- clean ruthenium (0001) surface, trimethylaluminium adsorbed on a full inhibitor layer of acetic acid (bound by AcOH → C2H3O2* + ½ H2; 7.6 per nm²), less one molecule per cell,, slab cell with a surface area of 1.57 nm²: transition-state theory on rev-vdW-DF2//r2SCAN+rVV10 (remark: not checked against measurements; the inhibitors move aside, over an unknown barrier; with estimated vibrations) Arrhenius E_des for intact molecular desorption at 250 °C 0.57 eV, log10 k_des (k_des in s⁻¹) for desorption of the intact molecule at 150 °C 11.7, log10 k_des (k_des in s⁻¹) for desorption of the intact molecule at 250 °C 13.0
- initial adduct of WF₆ with Si(NH₂)₄ in their gas-phase reaction to form W(NHSi(NH₂)₃)F₅ and HF, singlet; second reactant: a molecular model of an amino group; surface modeled: silicon nitride: ωB97X-D3(BJ) entropy with respect to the infinitely separated reactants (298 K, 1 bar) -155.7 J/(mol K), q_Hirshfeld (first reactant fragment) -0.27 e
- unsaturated bond on a Ga atom bonded to three N atoms, close to the interface of Al₂O₃ on Al₀.₂₅Ga₀.₇₅N(0001), 0.9 Å into the Al0.25Ga0.75N from interface 1, the Ga face, (0001), of Al0.25Ga0.75N against Al2O3, total charge 0, reaction: Ga-H + H2O → Ga-OH + H2: HISS (remark: one path at one site in one model; the products have a lower arrangement; not checked against measurements) final-state energy relative to the isolated neutral passivated site and gas-phase H₂O 0.58 eV
- a 3-atom Mo cluster on Ir(111), lowest form found, unreacted with the surface: r2SCAN+rVV10 (remark: this method missed its lab check) average adatom–adatom binding energy per atom of the cluster, isolated-adatom reference (positive = attractive) 0.32 eV, energy cost of splitting off one atom as an isolated adatom 1.09 eV, E_form per atom (vs. bulk metal) 0.84 eV, mean adsorption energy per atom relative to free atoms (positive = exothermic) 5.15 eV
- ZrCl₄/a-SiO₂ (dried surface, strained exposed Si, 1.4 free OH nm⁻²), molecularly adsorbed at 0.69 per nm²: HSE06-D3//r2SCAN+rVV10 (remark: the same calculation in r2SCAN+rVV10 missed its lab check; one small patch, and a learned potential made the glass; the surface is metastable, as it has a lower form; at best metastable, as a reacted form is lower in r2SCAN+rVV10) Ead (negative values indicate attraction to the surface) -1.22 eV
- low-density amorphous structure of InGaZnO₄ at 5.24 grams per cubic centimetre, O atom (neighbours Ga at 1.87 Å (which has 4 O), In at 2.06 Å (4 O), Zn at 2.14 Å (4 O); 2.46 Å from the defect) at an O vacancy (charge +2; the missing O was bonded to 2 Ga and 1 Zn; nearest metals Zn at 1.7 Å, Ga at 2.6 Å, Ga at 2.8 Å, Ga at 3.6 Å and Ga at 3.7 Å): r2SCAN ΔSCF (remark: not checked against measurements; a learned potential made the glass; includes a lasting rearrangement of the glass; without the cell's charged background, about 0.2 eV higher per unit of positive charge) O 1s binding energy relative to the average for oxygen in the defect-free film 0.92 eV
- RP Ba₃Zr₂O₇, stress-free, space group Cmcm, the ideal Ruddlesden-Popper cell's axes a ≤ b: GGA-PBEsol (remark: not checked against measurements; functionals give different space groups) mean bridging-anion bond angle between neighbouring octahedra 175.3 °, largest cell-angle deviation Δθ_max from 90° 0.1 °
- Si-H bond oxidation by HO₂⁻ in water (Si cluster model Si(SiH₃)₃-H), extra explicit H2O: 3, etchant: 1 mol/L, reaction type: multistep oxidation: PBE0-D3(BJ)/SMD//B3LYP-D4 (remark: this method missed its lab check) reactant-complex free energy at 25 °C, referenced to the free reactants 26.1 kJ/mol, Gibbs energy of activation Δ‡G for TS1 measured from the isolated reactants (formation of the Si-O bond, 25 °C) 40.9 kJ/mol, ΔG(INT) vs. separated reactants (adduct, 25 °C) 31.0 kJ/mol, free energy of the second transition state (H–O bond forming, Si–H and O–O bonds breaking, hydrogen transfer) with respect to the isolated reactants at 25 °C 76.1 kJ/mol, G(product complex) − G(separated reactants) at 25 °C -403.7 kJ/mol
- amorphous In-Ga-Zn-O (In:Ga:Zn = 3:1:2), In atom (bonded to 5 O at 2.04 to 2.27 Å), quenched sample no. 2, free of defects: r2SCAN with semicore states (remark: such values missed their lab check, which had only other elements; a learned potential made the glass; the sign means little, as η is near 1) quadrupole coupling constant C_Q of ¹¹⁵In -175 MHz
- amorphous Al₂O₃ surface bearing 7.2 OH groups per nm², reaction HfCl4 → HfCl3* + Cl*, A = 1.11 nm², P = 10 Pa: transition-state theory on ωB97M-V//r2SCAN+rVV10 (remark: r2SCAN+rVV10 missed its lab check on sticking probabilities; includes a surface proton's move; one patch of a glass that a learned potential made; other bonds change too; the product can fall back, so it assumes a further step that takes 1 s; the product is barely a minimum; the slab has a lower form) log10 of the site-normalized net reaction rate in s⁻¹ at 150 °C, with competing channels neglected -1.7, log10 of the site-normalized net reaction rate in s⁻¹ at 250 °C, with competing channels neglected -1.4, log10 of the site-normalized net reaction rate in s⁻¹ at 350 °C, with competing channels neglected -1.2, log10 of the site-normalized net reaction rate in s⁻¹ at 450 °C, with competing channels neglected -1.0
- amorphous In-Ga-Zn oxide (In:Ga:Zn = 2:1:3), O atom (bonded to 1 In, 1 Ga and 1 Zn; 3.35 Å from the defect) at interstitial H (charge +1; as a hydroxyl; nearest metals Ga at 2.4 Å, In at 2.6 Å, In at 2.7 Å, In at 2.8 Å and In at 3.1 Å): r²SCAN (remark: not checked against measurements; a learned potential made the glass; without the cell's charged background, about 0.2 eV higher per unit of positive charge; with the core hole its sign may differ) initial-state oxygen 1s core-electron binding energy minus its mean value in the film without defects -0.09 eV, initial-state ΔBE(O 1s) vs. the same atom without the defect 0.14 eV
- silicon (100)-(2×1) with a single bromine on each dimer atom, etch step (*Si)2SiBr2 → the surface without it + SiBr2(g) (SiBr2 leaving; once the site has reacted with 1 HBr), A = 1.18 nm² per surface cell: r2SCAN+rVV10 (remark: includes the strain of a crowded layer) ZPE(TS) − ZPE(IS) -0.07 eV, ZPE correction to ΔEr to the separated products -0.08 eV